{"formula": "La3ZnAl3Si2", "sg": "P-62m", "case": "(10-10) surface, 18.7 Å film", "xc": "HSE06", "remark": "doubtful: it includes the strain energy of another functional's geometry", "surface energy [J/m2]": 1.03}
{"formula": "In5GaSb6", "sg": "P2", "case": "neutral Sb vacancy (next to 1 Ga and 3 In), 24-atom cell, from the pure elements", "xc": "LDA", "remark": "doubtful: it includes the strain energy of another functional's geometry", "formation energy [eV]": 2.68}
{"formula": "In3P2Sb", "sg": "Cmc21", "case": "(110) surface, 12.7 Å film", "xc": "HISS+SOC", "computed smallest direct gap [eV]": 1.768}
{"formula": "MnTeMoO6", "case": "neutral missing oxygen atom (VO) (site 3 of 3) in a sheet, supercell size: 36 atoms", "xc": "HSE06", "remark": "doubtful", "electron affinity [eV]": 4.37}
{"formula": "AgPdSc", "sg": "Cmcm", "xc": "HSE06", "remark": "doubtful: it includes the strain energy of another functional's geometry", "formation energy [eV/atom]": -0.71}
{"formula": "TaHfC2", "sg": "P4/nmm", "xc": "PBEsol", "bulk modulus [GPa]": 295}
{"formula": "In3PtBa(100) slab", "sg": "I4mm", "case": "thickness t = 4.8 Å", "xc": "PBEsol", "density of states within about 0.2 eV of the Fermi level [states/eV per atom]": 0.785}
{"formula": "Sn2Si3C2Ge3", "sg": "C2", "case": "Sb substituting for Sn, 1 in 6", "xc": "HSE06", "remark": "doubtful: it includes the strain energy of another functional's geometry", "substitution energy [eV]": 0.65}
{"formula": "Pd9Ti2Mg", "sg": "P4/mmm", "case": "neutral magnesium-on-palladium antisite (MgPd) (site 4 of 4), supercell size: 48 atoms", "xc": "r2SCAN", "mean outward shift of the defect site's first shell of neighbours [Å]": 0.020, "largest shift of a host atom [Å]": 0.165}
{"formula": "WNiO4(110) slab", "sg": "P2/c", "case": "thickness t = 7.1 Å", "xc": "LDA+U", "remark": "not the ground state", "magnetic moment [μB/atom]": 0.33}
{"formula": "Al6CuTa", "sg": "P4/mmm", "case": "zinc incorporated on the copper sublattice (ZnCu), 1 of 4 replaced", "xc": "PBEsol", "substitution energy [eV]": 0.36}
{"formula": "Cu2Y2Te", "sg": "P-6m2", "case": "manganese incorporated on the copper sublattice (MnCu) (site 2 of 2), 12.5% Mn doping", "xc": "HSE06", "remark": "doubtful", "net spin moment of the cell [μB]": 5.762}
{"formula": "Mn2Rb3Br7(001) slab", "sg": "I4/mmm", "case": "thickness t = 13.6 Å", "xc": "HISS", "remark": "not the ground state", "magnetic moment [μB/atom]": 0.83}
{"formula": "Zn2CaSb2(10-11) slab", "sg": "P-3m1", "case": "thickness t = 6.8 Å", "xc": "r2SCAN", "mean distance to the nearest neighbour [Å]": 2.726, "distance between the film's outermost nuclei [Å]": 4.176, "shortest distance between two atoms [Å]": 2.579}
{"formula": "CuAuLaCa", "sg": "F-43m", "case": "neutral missing gold atom (VAu), supercell size: 32 atoms", "xc": "r²SCAN+SOC", "density of states within about 0.4 eV of the Fermi level [states/eV per atom]": 0.663}
{"formula": "ordered Sc0.875Al0.125N", "sg": "P2/m", "case": "neutral missing scandium atom (VSc) (site 3 of 5), supercell size: 32 atoms", "xc": "PBEsol", "remark": "doubtful", "net spin moment of the cell [μB]": 0.311, "largest spin moment on one atom [μB]": 0.047}